amorphous ternary oxide containing indium and gallium in a mole ratio of 1 to 5, O atom (bonded to 3 Ga; 3.20 Å from the defect) at interstitial H (charge -1; as H on metal; nearest metals Ga at 1.6 Å, Ga at 2.3 Å, Ga at 2.4 Å, Ga at 2.9 Å and In at 3.2 Å); r2SCAN (remark: such values missed their lab check; a learned potential made the glass; usually not the lowest form at this charge); ¹⁷O QCC (C_Q) 4.01 MHz; ηQ 0.24
Ir(111) (clean), band of the antisymmetric deformation of CH3 bonded to N (the higher in wavenumber of 2 such; 2 modes per cell) at the reacting site before the step NMe2* + H* → HNMe2 (earlier: HNMe2 dissociates at a bond to H), lateral cell size 1.0 nm²; PBEsol (remark: such values missed their lab check in r2SCAN+rVV10); intensity-weighted mean harmonic frequency 1396 1/cm
AlAs (F-43m), in shear on (111) along [-1-12], other stresses relaxed; r2SCAN; ε⊥ (normal to the slip plane) at shear strain γ = 21% 1.4 %; ε⊥ (normal to the slip plane) at shear strain γ = 24.5% 2.0 %; ε⊥ (normal to the slip plane) at shear strain γ = 28% 2.7 %
Ca-substituted wurtzite ZnS (25% cation-site substitution), no applied stress, one SQS realization with cell contents Zn36Ca12S48, uniformly poled (one domain); HSE06 (remark: not checked against measurements; uncertain, as one strain is very soft); 33 component of the piezoelectric strain tensor d 22.0 pm/V; 31 component of the piezoelectric strain tensor d -8.6 pm/V; 15 component of the piezoelectric strain tensor d -8.4 pm/V
gaseous GeCl2(OtBu), name: (tert-butoxo)dichlorogermanium; G0W0@ωB97X-D3(BJ)//ωB97X-D3(BJ) (remark: not checked against measurements); negative of the energy of occupied level 25 relative to vacuum, counted from the highest, degenerate levels grouped 25.2 eV; negative of the energy of occupied level 26 relative to vacuum, counted from the highest, degenerate levels grouped 25.5 eV; negative of the energy of occupied level 27 relative to vacuum, counted from the highest, degenerate levels grouped 31.0 eV
zinc monoselenide, Ag substituting for Zn, charge -1, atom: Se with 3 Zn at 2.40 Å and 1 Ag at 2.59 Å, 2.6 Å from the defect; PBEsol ΔSCF on r2SCAN geometries (remark: such values missed their lab check, which had only other elements); ΔEB(Se 3d) relative to the perfect crystal -0.67 eV
non-polar Pbcn phase of HfO2 with 12.5% of the cations replaced by Ti, epitaxial constraint: polar phase (001), biaxial strain 0%, orientation of lowest energy for this phase, 1 SQS, Hf28Ti4O64; HSE06 on r2SCAN+rVV10 geometries (remark: not checked against measurements); calculated E_gap (counting any defect levels) 4.85 eV
magnesium monoxide, Tc substituting for Mg, M_tot = 2 μ_B at q = +1, M_tot = 1 μ_B at q = 0; DD-r2SCAN (remark: the carrier changes its orbital on the way; such barriers missed their lab check, and real ones can be far lower); Marcus electron-capture barrier, q = +1 0.88 eV